First-principles data

Calculations on a Sn atom occupying an In lattice site (Sn_In) in orthorhombic perovskite bismuth indate [Pna2₁] (in the growth that favours it most) with r²SCAN with HSE06 band edges (remark: further charges may be stable) yield a defect formation energy E^f for a mid-gap Fermi level of 0.17 eV.
With r²SCAN with HSE06 band edges, we obtain for interstitial H in CaSi2O5 [P-1] (in the growth that favours it most) a defect formation energy E^f for a mid-gap Fermi level of 1.57 eV.
With r²SCAN+rVV10 with HSE06 band edges, we obtain for a F atom occupying a Se lattice site (F_Se) in ordered MgTe₀.₅Se₀.₅ [I-42d] (in the growth that favours it most) a defect formation energy E^f for a mid-gap Fermi level of 1.17 eV.
With r²SCAN with HSE06 band edges, we obtain for a vacant F site (Va_F) in strontium magnesium tetrafluoride [Cmc2₁] (site 4a at 0 0.47 0.39, in the growth that favours it most) a defect formation energy E^f for a mid-gap Fermi level of -1.81 eV.
Calculations on a Sn atom occupying a Ge lattice site (Sn_Ge) in ordered Ge₀.₄₃₇₅Si₀.₅₆₂₅ [Pm] (site 1a at 0.63 0 0.63, in the growth that favours it most) with r²SCAN with HSE06 band edges yield a defect formation energy E^f for a mid-gap Fermi level of 0.44 eV.
With r²SCAN+rVV10 with HSE06 band edges, we obtain for a vacant Bi site (Va_Bi) in BiScS₃ [P2₁/m] (in the growth that favours it most) (remark: further charges may be stable) a defect formation energy E^f for a mid-gap Fermi level of 1.06 eV.
With r²SCAN with HSE06 band edges, we obtain for a Ni atom occupying a Si lattice site (Ni_Si) in beta-carborundum (in the growth that favours it most) a defect formation energy E^f for a mid-gap Fermi level of 4.30 eV.
With r²SCAN with HSE06 band edges, we obtain for a Mg atom occupying a Cu lattice site (Mg_Cu) in chalcopyrite CuBS₂ (in the growth that favours it most) (remark: further charges may be stable) a defect formation energy E^f for a mid-gap Fermi level of 1.74 eV.
Calculations on F on O's site in Ba2Si3O8 [P21] (site 2a at 0.15 0.36 0.35, in the growth that favours it most) with r²SCAN with HSE06 band edges yield a defect formation energy E^f for a mid-gap Fermi level of 1.62 eV.
Calculations on a vacant N site (Va_N) in BaSi₂O₂N₂ [Pbcn] (in the growth that favours it most) with r²SCAN with HSE06 band edges yield a defect formation energy E^f for a mid-gap Fermi level of 2.22 eV.
Calculations on an O atom occupying a Sb lattice site (O_Sb) in ZnSiSb₂ [I-42d] (in the growth that favours it most) with r²SCAN+rVV10 with HSE06 band edges (remark: further charges may be stable) yield a defect formation energy E^f for a mid-gap Fermi level of 2.80 eV.
With r²SCAN+rVV10 with HSE06 band edges, we obtain for a N atom occupying an O lattice site (N_O) in indium(III) formate [P6₃] (site 6c at 0.02 0.58 0.76, in equilibrium with the phases into which the crystal would decompose) a defect formation energy E^f for a mid-gap Fermi level of 2.38 eV.
Calculations on Bi vacancy in SrBiO3 [P21/c] (site 2d at 0.5 0 0.5, in equilibrium with the phases into which the crystal would decompose) with r²SCAN with HSE06 band edges (remark: further charges may be stable) yield a defect formation energy E^f for a mid-gap Fermi level of 1.95 eV.
With r²SCAN with HSE06 band edges, we obtain for a H interstitial defect (Hᵢ) in Ag₅(PO₄)Se [P4/nmm] (in the growth that favours it most) a defect formation energy E^f for a mid-gap Fermi level of 0.73 eV.
Calculations on a H interstitial defect (Hᵢ) in K₂GeSe₃ [P-1] (in the growth that favours it most) with r²SCAN+rVV10 with HSE06 band edges yield a defect formation energy E^f for a mid-gap Fermi level of 1.41 eV.
With r²SCAN with HSE06 band edges, we obtain for a vacant O site (Va_O) in KZr(HPO₄)(PO₄) [P2/c] (site 4g at 0.25 0.29 0.21, in the growth that favours it most) (remark: further charges may be stable) a defect formation energy E^f for a mid-gap Fermi level of 2.81 eV.
With r²SCAN+rVV10 with HSE06 band edges, we obtain for a Br atom occupying a Te lattice site (Br_Te) in gallium germanium telluride [R-3m] (in the growth that favours it most) (remark: further charges may be stable) a defect formation energy E^f for a mid-gap Fermi level of 1.06 eV.
Calculations on a Ta atom occupying a Mo lattice site (Ta_Mo) in ordered W₀.₅Mo₀.₅O₃ [Amm2] (in the growth that favours it most) with r²SCAN with HSE06 band edges yield a defect formation energy E^f for a mid-gap Fermi level of 1.52 eV.
With r²SCAN with HSE06 band edges, we obtain for a N atom occupying an O lattice site (N_O) in Ni₂Sc₂O₇ [Fd-3m] (site 48f at 0.34 0.12 0.12, in equilibrium with the phases into which the crystal would decompose) (remark: further charges may be stable) a defect formation energy E^f for a mid-gap Fermi level of 4.36 eV.
With r²SCAN with HSE06 band edges, we obtain for a vacant P site (Va_P) in iridium diphosphide [P2₁/c] (site 4e at 0.34 0.62 0.13, in the growth that favours it most) (remark: further charges may be stable) a defect formation energy E^f for a mid-gap Fermi level of 2.76 eV.
Calculations on a vacant Zn site (Va_Zn) in IGZO [Cmcm] (in the growth that favours it most) with r²SCAN with HSE06 band edges yield a defect formation energy E^f for a mid-gap Fermi level of 3.44 eV.
Calculations on a Li interstitial defect (Liᵢ) in Sc₄C₃ [I-43d] (in the growth that favours it most) with r²SCAN with HSE06 band edges yield a defect formation energy E^f for a mid-gap Fermi level of 3.10 eV.
Calculations on a vacant Ag site (Va_Ag) in AgGaSiSe₄ [I-4] (in the growth that favours it most) with r²SCAN+rVV10 with HSE06 band edges yield a defect formation energy E^f for a mid-gap Fermi level of -0.23 eV.
Calculations on antisite S on the Te sublattice (S_Te) in Cu₂Al₂TeS₃ [C2] (in the growth that favours it most) with r²SCAN with HSE06 band edges (remark: Its formation energy is below zero at every Fermi level, so either the crystal takes up this defect in bulk, or a competing phase that would limit it isn't listed) yield a defect formation energy E^f for a mid-gap Fermi level of -0.15 eV.
Calculations on an As atom occupying a Ge lattice site (As_Ge) in ordered GeSe₀.₇₅S₀.₂₅ [P-1] (site 2i at 0.24 0.87 0.38, in the growth that favours it most) with r²SCAN+rVV10 with HSE06 band edges yield a defect formation energy E^f for a mid-gap Fermi level of 1.07 eV.
Calculations on an As atom occupying a Si lattice site (As_Si) in silicon(IV) sulfide [P2₁/c] (in the growth that favours it most) with r²SCAN+rVV10 with HSE06 band edges yield a defect formation energy E^f for a mid-gap Fermi level of 1.08 eV.
Calculations on Ge vacancy in TiGeO4 [Cmmm] (in the growth that favours it most) with r²SCAN with HSE06 band edges yield a defect formation energy E^f for a mid-gap Fermi level of 4.97 eV.
Calculations on a N atom occupying a Ge lattice site (N_Ge) in CaMgGe [Pnma] (in the growth that favours it most) with r²SCAN with HSE06 band edges (remark: further charges may be stable) yield a defect formation energy E^f for a mid-gap Fermi level of 1.73 eV.
With r²SCAN with HSE06 band edges, we obtain for a Eu atom occupying a Ca lattice site (Eu_Ca) in Ca₂CuZn₂P₃ [P6₃/mmc] (in the growth that favours it most) a defect formation energy E^f for a mid-gap Fermi level of 0.02 eV.
With r²SCAN+rVV10 with HSE06 band edges, we obtain for a N atom occupying a Se lattice site (N_Se) in Ga₇Se₁₀ [R32] (site 18f at 0.06 0.86 0.13, in the growth that favours it most) a defect formation energy E^f for a mid-gap Fermi level of 1.45 eV.
With r²SCAN+rVV10 with HSE06 band edges, we obtain for an Al atom occupying a B lattice site (Al_B) in boron thiophosphate [I222] (in the growth that favours it most) a defect formation energy E^f for a mid-gap Fermi level of 0.30 eV.
With r²SCAN+rVV10 with HSE06 band edges, we obtain for Mg vacancy in MgCd3S4 [P-43m] (in the growth that favours it most) (remark: further charges may be stable) a defect formation energy E^f for a mid-gap Fermi level of 2.17 eV.